## hexagonal La₂O₃ (P3̄m1, trigonal), In-on-La substitution (InLa), with the pure elements as reservoirs
HSE06 results
remark: a hybrid suits this metal reservoir poorly; not checked against measurements
defect formation energy E^f for a mid-gap Fermi level: 5.65 eV
favored charge state for the Fermi level at the gap center: 0.00 e
formation energy E_f of the defect with charge +2 for a Fermi level at the top of the valence band: 3.24 eV
formation energy E_f of the defect with charge 0 for a Fermi level at the top of the valence band: 5.65 eV
formation energy E_f of the defect with charge -2 for a Fermi level at the top of the valence band: 12.78 eV

## tetragonal PbTiO₃ (P4mm, tetragonal), Se-on-O substitution (SeO), on the 1b site with 1 Ti neighbours at a mean 1.76 Å, with the pure elements as reservoirs
HSE06 results
remark: not checked against measurements
defect formation energy E^f for a mid-gap Fermi level: 3.87 eV
favored charge state for the Fermi level at the gap center: 0.00 e
formation energy E_f of the defect with charge +1 for a Fermi level at the top of the valence band: 3.15 eV
formation energy E_f of the defect with charge 0 for a Fermi level at the top of the valence band: 3.87 eV

## InAlP2 (P-4m2), interstitial Si, with the pure elements as reservoirs
HSE06 results
remark: a lower state may be missing; not checked against measurements
defect formation energy E^f for a mid-gap Fermi level: 3.77 eV
favored charge state for the Fermi level at the gap center: 2 e
formation energy E_f of the defect with charge +3 for a Fermi level at the top of the valence band: 1.24 eV
formation energy E_f of the defect with charge +2 for a Fermi level at the top of the valence band: 1.51 eV
formation energy E_f of the defect with charge 0 for a Fermi level at the top of the valence band: 3.85 eV
formation energy E_f of the defect with charge -1 for a Fermi level at the top of the valence band: 5.93 eV

## α-quartz GeO₂, Ar at an interstitial site (Arᵢ), with the pure elements as reservoirs
r²SCAN with HSE06 band edges results
remark: a lower state may be missing; not checked against measurements
defect formation energy E^f for a mid-gap Fermi level: 2.74 eV
favored charge state for the Fermi level at the gap center: 0.00 e

## ordered Mg₀.₁₂₅Zn₀.₈₇₅Se (F4̄3m, cubic), Hf-on-Mg substitution (HfMg), an ordered alloy, with the pure elements as reservoirs
HSE06 results
remark: a hybrid suits this metal reservoir poorly; not checked against measurements
defect formation energy E^f for a mid-gap Fermi level: 1.01 eV
favored charge state for the Fermi level at the gap center: 2 e
formation energy E_f of the defect with charge +2 for a Fermi level at the top of the valence band: -1.49 eV
formation energy E_f of the defect with charge +1 for a Fermi level at the top of the valence band: 0.33 eV

## ordered AlSb₀.₇₅As₀.₂₅ (P4̄3m, cubic), H-on-As substitution (HAs), an ordered alloy, with the pure elements as reservoirs
HSE06 results
remark: not checked against measurements
defect formation energy E^f for a mid-gap Fermi level: 3.81 eV
favored charge state for the Fermi level at the gap center: 0.00 e
formation energy E_f of the defect with charge +2 for a Fermi level at the top of the valence band: 2.67 eV
formation energy E_f of the defect with charge 0 for a Fermi level at the top of the valence band: 3.81 eV
formation energy E_f of the defect with charge -2 for a Fermi level at the top of the valence band: 5.99 eV

## BiSbTe₃ (P2/m, monoclinic), La-on-Sb substitution (LaSb), an ordered alloy, with the pure elements as reservoirs
HSE06 results
remark: an unsure finite-size correction; a hybrid suits this metal reservoir poorly; not checked against measurements
defect formation energy E^f for a mid-gap Fermi level: -3.82 eV
favored charge state for the Fermi level at the gap center: 0.00 e
formation energy E_f of the defect with charge 0 for a Fermi level at the top of the valence band: -3.82 eV

## luzonite Ga0.75Al0.25As (P-43m, cubic), Bi atom occupying an Al lattice site, an ordered alloy, with the pure elements as reservoirs
HSE06 results
remark: not checked against measurements
defect formation energy E^f for a mid-gap Fermi level: 3.00 eV
favored charge state for the Fermi level at the gap center: 1 e
formation energy E_f of the defect with charge +2 for a Fermi level at the top of the valence band: 1.70 eV
formation energy E_f of the defect with charge +1 for a Fermi level at the top of the valence band: 2.16 eV
formation energy E_f of the defect with charge 0 for a Fermi level at the top of the valence band: 3.12 eV

## rhombohedral Bi₂Te₃, Pd-on-Bi substitution (PdBi), with the pure elements as reservoirs
rev-vdW-DF2 with HSE06 band edges results
remark: not checked against measurements
defect formation energy E^f for a mid-gap Fermi level: 0.96 eV
favored charge state for the Fermi level at the gap center: 0.00 e

## rhombohedral BaTiO3 (R3m), Sc on Ba's site, with the pure elements as reservoirs
r²SCAN with HSE06 band edges results
remark: not checked against measurements
defect formation energy E^f for a mid-gap Fermi level: -0.47 eV
favored charge state for the Fermi level at the gap center: 1 e

## AlSb, Pd-on-Al substitution (PdAl), with the pure elements as reservoirs
r²SCAN+rVV10 with HSE06 band edges results
remark: not checked against measurements
defect formation energy E^f for a mid-gap Fermi level: 1.67 eV
favored charge state for the Fermi level at the gap center: -1 e

## MgZnO2 (Pmc21), In on Zn's site, an ordered alloy, with the pure elements as reservoirs
HSE06 results
remark: a lower state may be missing; not checked against measurements
defect formation energy E^f for a mid-gap Fermi level: -0.15 eV
favored charge state for the Fermi level at the gap center: 1 e
formation energy E_f of the defect with charge +1 for a Fermi level at the top of the valence band: -2.09 eV

## ordered ZnSe₀.₂₅S₀.₇₅ (P4̄3m, cubic), W-on-Zn substitution (WZn), an ordered alloy, with the pure elements as reservoirs
HSE06 results
remark: a hybrid suits this metal reservoir poorly; not checked against measurements
defect formation energy E^f for a mid-gap Fermi level: 4.15 eV
favored charge state for the Fermi level at the gap center: 1 e
formation energy E_f of the defect with charge +2 for a Fermi level at the top of the valence band: 1.20 eV
formation energy E_f of the defect with charge +1 for a Fermi level at the top of the valence band: 2.63 eV
formation energy E_f of the defect with charge 0 for a Fermi level at the top of the valence band: 4.70 eV
formation energy E_f of the defect with charge -1 for a Fermi level at the top of the valence band: 7.65 eV

## ordered Hf₀.₅Zr₀.₅O₂ (P1̄, triclinic), Ba-on-Hf substitution (BaHf), an ordered alloy, with the pure elements as reservoirs
HSE06 results
remark: a hybrid suits this metal reservoir poorly; not checked against measurements
defect formation energy E^f for a mid-gap Fermi level: 6.77 eV
favored charge state for the Fermi level at the gap center: -2 e
formation energy E_f of the defect with charge 0 for a Fermi level at the top of the valence band: 9.08 eV
formation energy E_f of the defect with charge -2 for a Fermi level at the top of the valence band: 12.22 eV

## MgZnSe2 (P-4m2), Ba on Zn's site, an ordered alloy, with the pure elements as reservoirs
rev-vdW-DF2 with HSE06 band edges results
remark: not converged with the cell's size; not checked against measurements
defect formation energy E^f for a mid-gap Fermi level: -1.08 eV
favored charge state for the Fermi level at the gap center: 0.00 e

## Bi3SbTe6 (R-3m), Si on Te's site, an ordered alloy, on the 6c site with 3 Bi neighbours at a mean 3.07 Å, with the pure elements as reservoirs
r²SCAN+rVV10 with HSE06 band edges results
remark: not checked against measurements
defect formation energy E^f for a mid-gap Fermi level: 2.27 eV
favored charge state for the Fermi level at the gap center: -2 e